First-principles data

- Ba3Ag5, (110) surface slab, about 9 Å thick, with Ca for the outermost Ba: HSE06 hybrid DFT calculated electronic band gap 0.00 eV